1. isolated neutral Cl–Sr atom pair, ΔE = E_pair − ΣE_atom, lowest electronic state identified: scalar-relativistic LDA (remark: not checked against measurements) interaction energy at a separation of 0.2 Å 11729.0 eV, interaction energy at a separation of 0.25 Å 7174.3 eV, interaction energy at a separation of 0.3 Å 4680.8 eV, interaction energy at a separation of 0.35 Å 3236.9 eV, interaction energy at a separation of 0.4 Å 2336.9 eV, interaction energy at a separation of 0.45 Å 1692.3 eV
2. an isolated pair of neutral H and Ar atoms, lowest electronic state found, relative to the separate atoms: scalar-relativistic PBE0 (remark: not checked against measurements) interaction energy at a separation of 0.6 Å 40.02 eV, interaction energy at a separation of 0.7 Å 23.80 eV, interaction energy at a separation of 0.8 Å 14.78 eV, interaction energy at a separation of 0.9 Å 9.706 eV, interaction energy at a separation of 1 Å 6.722 eV, interaction energy at a separation of 1.1 Å 4.860 eV
3. isolated neutral Rb–In atom pair, ΔE = E_pair − ΣE_atom, lowest electronic state identified: scalar-relativistic CCSD(T) (remark: not checked against measurements) interaction energy at a separation of 0.9 Å 344.3 eV, interaction energy at a separation of 1 Å 218.6 eV, interaction energy at a separation of 1.1 Å 143.7 eV, interaction energy at a separation of 1.2 Å 97.27 eV, interaction energy at a separation of 1.3 Å 67.13 eV, interaction energy at a separation of 1.4 Å 46.92 eV
4. isolated neutral F–Ti atom pair, ΔE = E_pair − ΣE_atom, lowest electronic state identified: scalar-relativistic Hartree-Fock (remark: not checked against measurements) interaction energy at a separation of 1.5 Å -1.640 eV
5. an isolated pair of neutral He and Cd atoms, lowest electronic state found, relative to the separate atoms: scalar-relativistic ωB97M-V (remark: not checked against measurements) interaction energy at a separation of 1.3 Å 6.929 eV, interaction energy at a separation of 1.4 Å 4.907 eV, interaction energy at a separation of 1.5 Å 3.547 eV, interaction energy at a separation of 1.6 Å 2.611 eV, interaction energy at a separation of 1.8 Å 1.471 eV, interaction energy at a separation of 2 Å 0.854 eV
6. isolated neutral V–Cu atom pair, ΔE = E_pair − ΣE_atom, lowest electronic state identified: scalar-relativistic CCSD(T) (remark: not checked against measurements) interaction energy at a separation of 1.5 Å 6.462 eV, interaction energy at a separation of 1.6 Å 3.851 eV, interaction energy at a separation of 1.8 Å 0.769 eV, interaction energy at a separation of 2 Å -0.723 eV
7. isolated neutral C–Au atom pair, ΔE = E_pair − ΣE_atom, lowest electronic state identified: scalar-relativistic ωB97M-V (remark: not checked against measurements) interaction energy at a separation of 0.2 Å 7470.8 eV, interaction energy at a separation of 0.25 Å 4610.2 eV, interaction energy at a separation of 0.3 Å 3020.3 eV, interaction energy at a separation of 0.35 Å 2038.2 eV, interaction energy at a separation of 0.4 Å 1417.4 eV, interaction energy at a separation of 0.45 Å 1016.3 eV
8. isolated neutral Be–Al atom pair, ΔE = E_pair − ΣE_atom, lowest electronic state identified: scalar-relativistic ωB97M-V (remark: not checked against measurements) interaction energy at a separation of 0.05 Å 10733.3 eV, interaction energy at a separation of 0.07 Å 6876.1 eV, interaction energy at a separation of 0.1 Å 4115.1 eV, interaction energy at a separation of 0.125 Å 2897.2 eV, interaction energy at a separation of 0.15 Å 2135.0 eV, interaction energy at a separation of 0.2 Å 1284.0 eV
9. an isolated pair of neutral Fe and Ir atoms, lowest electronic state found, relative to the separate atoms: scalar-relativistic r2SCAN (remark: not checked against measurements) interaction energy at a separation of 0.3 Å 10919.9 eV, interaction energy at a separation of 0.35 Å 7222.1 eV, interaction energy at a separation of 0.4 Å 4883.2 eV, interaction energy at a separation of 0.45 Å 3411.9 eV, interaction energy at a separation of 0.5 Å 2450.7 eV, interaction energy at a separation of 0.6 Å 1320.2 eV
10. isolated neutral Cu–Pt atom pair, ΔE = E_pair − ΣE_atom, lowest electronic state identified: scalar-relativistic MP2 (remark: not checked against measurements; lacks spin-orbit coupling, which matters here) interaction energy at a separation of 2 Å -1.723 eV, interaction energy at a separation of 2.2 Å -2.553 eV
11. isolated neutral K–Re atom pair, ΔE = E_pair − ΣE_atom, lowest electronic state identified: scalar-relativistic MP2 (remark: not checked against measurements; lacks spin-orbit coupling, which matters here) interaction energy at a separation of 1.6 Å 11.72 eV, interaction energy at a separation of 1.8 Å 5.791 eV, interaction energy at a separation of 2 Å 3.437 eV, interaction energy at a separation of 2.2 Å 2.057 eV
12. isolated neutral Na–V atom pair, ΔE = E_pair − ΣE_atom, lowest electronic state identified: scalar-relativistic LDA (remark: not checked against measurements) interaction energy at a separation of 0.45 Å 759.1 eV, interaction energy at a separation of 0.5 Å 548.0 eV, interaction energy at a separation of 0.6 Å 305.9 eV, interaction energy at a separation of 0.7 Å 186.9 eV, interaction energy at a separation of 0.8 Å 122.9 eV, interaction energy at a separation of 0.9 Å 83.23 eV
13. isolated neutral Rh–Xe atom pair, ΔE = E_pair − ΣE_atom, lowest electronic state identified: scalar-relativistic PBE0 (remark: not checked against measurements) interaction energy at a separation of 1.4 Å 47.79 eV, interaction energy at a separation of 1.5 Å 30.97 eV, interaction energy at a separation of 1.6 Å 20.03 eV, interaction energy at a separation of 1.8 Å 8.099 eV, interaction energy at a separation of 2 Å 2.720 eV, interaction energy at a separation of 2.2 Å 0.603 eV
14. isolated La⁰–La⁰ atom pair, ΔE = E_pair − ΣE_atom, lowest electronic state identified: scalar-relativistic LDA (remark: not checked against measurements) interaction energy at a separation of 0.35 Å 11088.5 eV, interaction energy at a separation of 0.4 Å 7626.1 eV, interaction energy at a separation of 0.45 Å 5401.6 eV, interaction energy at a separation of 0.5 Å 3807.0 eV, interaction energy at a separation of 0.6 Å 2067.6 eV, interaction energy at a separation of 0.7 Å 1238.7 eV
15. an isolated pair of neutral Li atoms, lowest electronic state found, relative to the separate atoms: scalar-relativistic LDA (remark: not checked against measurements) interaction energy at a separation of 1.2 Å 3.690 eV, interaction energy at a separation of 1.3 Å 2.856 eV, interaction energy at a separation of 1.4 Å 2.149 eV, interaction energy at a separation of 1.5 Å 1.534 eV, interaction energy at a separation of 1.6 Å 1.000 eV, interaction energy at a separation of 1.8 Å 0.161 eV
16. isolated neutral K–Tl atom pair, ΔE = E_pair − ΣE_atom, lowest electronic state identified: scalar-relativistic CCSD(T) (remark: not checked against measurements; lacks spin-orbit coupling, which matters here) interaction energy at a separation of 1.6 Å 20.19 eV, interaction energy at a separation of 1.8 Å 10.40 eV, interaction energy at a separation of 2 Å 5.391 eV, interaction energy at a separation of 2.2 Å 2.746 eV, interaction energy at a separation of 2.4 Å 1.348 eV, interaction energy at a separation of 2.6 Å 0.636 eV
17. an isolated pair of neutral He and Ta atoms, lowest electronic state found, relative to the separate atoms: scalar-relativistic r2SCAN (remark: not checked against measurements; lacks spin-orbit coupling, which matters here) interaction energy at a separation of 1.2 Å 8.349 eV, interaction energy at a separation of 1.3 Å 5.207 eV, interaction energy at a separation of 1.4 Å 3.250 eV, interaction energy at a separation of 1.5 Å 2.054 eV, interaction energy at a separation of 1.6 Å 1.328 eV, interaction energy at a separation of 1.8 Å 0.641 eV
18. an isolated pair of neutral Ge and Se atoms, lowest electronic state found, relative to the separate atoms: scalar-relativistic ωB97M-V (remark: not checked against measurements) interaction energy at a separation of 2 Å -4.694 eV
19. isolated neutral B–Ag atom pair, ΔE = E_pair − ΣE_atom, lowest electronic state identified: scalar-relativistic MP2 (remark: not checked against measurements) interaction energy at a separation of 1.5 Å 0.591 eV, interaction energy at a separation of 1.6 Å -0.737 eV, interaction energy at a separation of 1.8 Å -1.869 eV
20. isolated neutral He–Os atom pair, ΔE = E_pair − ΣE_atom, lowest electronic state identified: scalar-relativistic LDA (remark: not checked against measurements) interaction energy at a separation of 0.35 Å 686.1 eV, interaction energy at a separation of 0.4 Å 483.7 eV, interaction energy at a separation of 0.45 Å 347.1 eV, interaction energy at a separation of 0.5 Å 252.9 eV
21. isolated neutral O–Sr atom pair, ΔE = E_pair − ΣE_atom, lowest electronic state identified: scalar-relativistic MP2 (remark: not checked against measurements) interaction energy at a separation of 0.45 Å 868.2 eV, interaction energy at a separation of 0.5 Å 646.7 eV, interaction energy at a separation of 0.6 Å 376.9 eV, interaction energy at a separation of 0.7 Å 221.4 eV, interaction energy at a separation of 0.8 Å 128.2 eV, interaction energy at a separation of 0.9 Å 73.77 eV
22. isolated neutral S–Cr atom pair, ΔE = E_pair − ΣE_atom, lowest electronic state identified: scalar-relativistic MP2 (remark: not checked against measurements) interaction energy at a separation of 1.8 Å -1.787 eV, interaction energy at a separation of 2 Å -2.651 eV
23. isolated neutral Se–Ru atom pair, ΔE = E_pair − ΣE_atom, lowest electronic state identified: scalar-relativistic ωB97M-V (remark: not checked against measurements) interaction energy at a separation of 1.3 Å 39.93 eV, interaction energy at a separation of 1.4 Å 23.58 eV, interaction energy at a separation of 1.5 Å 13.23 eV, interaction energy at a separation of 1.6 Å 6.719 eV, interaction energy at a separation of 1.8 Å 0.008 eV, interaction energy at a separation of 2 Å -2.694 eV
24. isolated neutral H–Ne atom pair, ΔE = E_pair − ΣE_atom, lowest electronic state identified: scalar-relativistic r2SCAN (remark: not checked against measurements) interaction energy at a separation of 0.05 Å 2137.3 eV, interaction energy at a separation of 0.07 Å 1381.1 eV, interaction energy at a separation of 0.1 Å 842.6 eV, interaction energy at a separation of 0.125 Å 603.6 eV, interaction energy at a separation of 0.15 Å 450.0 eV, interaction energy at a separation of 0.2 Å 267.8 eV